| Formula | Symmetry | Method | Result |
|---|---|---|---|
| LuO3Sc | Pnma | r2SCAN | hole eff. mass (b direction) 1.1 m0; hole eff. mass (a direction) 6.5 m0; c-axis hole mass mh,c 6.9 m0 |
| Ca2VO4Cl | Pbcm | r2SCAN + SOC | r²SCAN energy gap with spin-orbit interaction 3.85 eV |